Calculations on the reaction O-H* + HfCl4 → O-HfCl3* + HCl at a full inhibitor layer of butanethiol (bound by BuSH + NH2* → C4H9S* + NH3; 3.8 per nm²) on aminated monoclinic HfO2(001), with 3.8 bridging NH2 and 3.8 bridging OH per nm² (1.06 nm² cell, gas at 10 Pa) with transition-state theory on rev-vdW-DF2//r²SCAN+rVV10 (remark: not checked against measurements; from a constrained structure, not a true saddle; other bonds change too; the slab has a lower form; the top is only an upper limit; the top may be a constrained point on the way into the layer; with estimated vibrations) yield a log10 of the net rate per site in s⁻¹ at 150 °C, ignoring competing reactions of -7.1, a log10 of the net rate per site in s⁻¹ at 250 °C, ignoring competing reactions of -5.9 and a log10 of the net rate per site in s⁻¹ at 350 °C, ignoring competing reactions of -5.1.